When ordered Hf₀.₂₅Zr₀.₇₅Si₂ [Amm2, #38] is calculated with GGA-PBE, the DOS within ~0.4 eV of EF is 0.250 states/eV per atom. When MnCuAg₂ [P4/mmm, #123] is calculated with MACE-MPA-0 (machine-learned potential) (remark: not the ground state; without LO-TO splitting), the top zone-centre optical mode is 189 cm-1. Experiment gives La2O3 (P-3m1) a band gap of 6.0 eV (approximate). We ran HSE on La₂O₃ [P4̄m2, #115] and found that its calculated bandgap energy is 3.56 eV. When NiAuIn [P3m1, #156] is calculated with r²SCAN, the volume per atom is 16.8 Å³/atom. When ZnSnPAs [I212121] (-2% biaxial strain in the (001) plane) is calculated with MACE-MPA-0 (machine-learned potential), the volume per atom is 24.3 Å³/atom. We ran r²SCAN on NbFe₃ [Fm3̄m, #225] (on the lattice of NbW3) and found that its DOS within ~0.2 eV of EF is 1.024 states/eV per atom, its average Fermi velocity is 3.146 10⁵ m/s, its spin polarization near EF is -36.08 % and its highest spin magnetic moment among all atomic sites is 3.084 μB. When AlIr [R-3m] (on the lattice of AlCu) is calculated with LDA, the DOS within ~0.2 eV of EF is 0.453 states/eV per atom and the average Fermi velocity is 7.691 10⁵ m/s. When ScIn₂GaN₄ [Cmmm, #65] (-1.2% biaxial strain in the (001) plane) is calculated with GGA-PBE, the electron band mass is 0.13 mₑ.